Task: estimate the r²SCAN result for IrIn₂ (Fm3̄m).
Answer: volume 21.4 A^3/atom

Q: What does HSE06 give for a neutral Se vacancy (VSe) (next to 2 Ta and 1 W) in TaWSe₄ (Pmma) (24-atom cell, chemical potentials of the pure elements) (remark: doubtful: it includes the strain energy of another functional's geometry)?
A: The defect formation enthalpy ΔHf is 2.60 eV.